Calculated properties

With r2SCAN meta-GGA, we obtain for Ru₇Hf₄Si₆ (space group Im3̄m) a density of states at the Fermi level with spin-orbit coupling of 0.37 per eV per atom and a cohesion energy calculated with SO coupling of 6.39 eV/atom. Calculations on SnSc₃ (space group I4/mmm) with r2SCAN meta-GGA yield a density of states at the Fermi level with spin-orbit coupling of 0.95 per eV per atom. With r2SCAN meta-GGA, we obtain for Zn₃Cu₂Hf (space group P6/mmm) a density of states at the Fermi level with spin-orbit coupling of 0.30 per eV per atom and a cohesion energy calculated with SO coupling of 3.22 eV/atom. With r2SCAN meta-GGA, we obtain for InPt₂PdBa₈ (space group P2/m) a density of states at the Fermi level with spin-orbit coupling of 0.53 per eV per atom. Calculations on Zn₄HfMg (space group P6/mmm) with r2SCAN meta-GGA yield a density of states at the Fermi level with spin-orbit coupling of 0.27 per eV per atom and a cohesion energy calculated with SO coupling of 2.51 eV/atom. With r²SCAN+rVV10, we obtain for BaAg2SiTe4 (space group I222) a density of states at the Fermi level with spin-orbit coupling of 0.016 per eV per atom. Calculations on SnAgLa (space group P6̄m2) with r2SCAN meta-GGA yield a density of states at the Fermi level with spin-orbit coupling of 0.60 per eV per atom. With r2SCAN meta-GGA, we obtain for Zn₂IrMg₂ (space group C2/c) a density of states at the Fermi level with spin-orbit coupling of 0.41 per eV per atom and a cohesion energy calculated with SO coupling of 2.83 eV/atom. With r2SCAN meta-GGA, we obtain for Sc6Ni2Sn (space group Immm) a density of states at the Fermi level with spin-orbit coupling of 0.52 per eV per atom. With r2SCAN meta-GGA, we obtain for Al₄Au₄Ba (space group P4₂/nmc) a density of states at the Fermi level with spin-orbit coupling of 0.40 per eV per atom. With r2SCAN meta-GGA, we obtain for Sn₂Pt₉Nb (space group P4/mmm) a density of states at the Fermi level with spin-orbit coupling of 0.40 per eV per atom. With r2SCAN meta-GGA, we obtain for NpB₂ (space group P6/mmm) a density of states at the Fermi level with spin-orbit coupling of 0.62 per eV per atom. Calculations on Pt₂Y₃Ge₃ (space group Cmcm) with r2SCAN meta-GGA yield a density of states at the Fermi level with spin-orbit coupling of 0.24 per eV per atom. With r2SCAN meta-GGA, we obtain for PdIrCaGe₂ (space group I4̄m2) a density of states at the Fermi level with spin-orbit coupling of 0.54 per eV per atom. With r2SCAN meta-GGA, we obtain for NiIr2Zn3 (space group Cmmm) a density of states at the Fermi level with spin-orbit coupling of 0.49 per eV per atom and a cohesion energy calculated with SO coupling of 3.84 eV/atom. Calculations on Pt₆RhSb (space group P4/mmm) with r2SCAN meta-GGA yield a density of states at the Fermi level with spin-orbit coupling of 1.10 per eV per atom. With r2SCAN meta-GGA, we obtain for ZnAu₃Mn₂ (space group Cmmm) a density of states at the Fermi level with spin-orbit coupling of 0.34 per eV per atom. Calculations on Au8Al2Ge (space group C2/m) with r2SCAN meta-GGA yield a density of states at the Fermi level with spin-orbit coupling of 0.25 per eV per atom. Calculations on IrCoY (space group Imma) with r2SCAN meta-GGA yield a density of states at the Fermi level with spin-orbit coupling of 0.61 per eV per atom and a cohesion energy calculated with SO coupling of 5.60 eV/atom. With r2SCAN meta-GGA, we obtain for ordered Ta₀.₅Nb₀.₅W₂ (space group C2/m) a density of states at the Fermi level with spin-orbit coupling of 0.42 per eV per atom and a cohesion energy calculated with SO coupling of 7.46 eV/atom. With r²SCAN+rVV10, we obtain for NpNa₂I₈ (space group C2/m) a density of states at the Fermi level with spin-orbit coupling of 0.50 per eV per atom. With r2SCAN meta-GGA, we obtain for Sn₂Al₂Sr (space group P3̄m1) a density of states at the Fermi level with spin-orbit coupling of 0.14 per eV per atom. Calculations on Zn₄FeHf₅ (space group P4/mmm) with r2SCAN meta-GGA yield a density of states at the Fermi level with spin-orbit coupling of 0.36 per eV per atom and a cohesion energy calculated with SO coupling of 4.29 eV/atom. With r2SCAN meta-GGA, we obtain for GaVHf (space group Imma) a density of states at the Fermi level with spin-orbit coupling of 0.60 per eV per atom.